Computed values

SiB4N5 (space group C2) by GGA-PBE → magnetic moment 0.00 μB per atom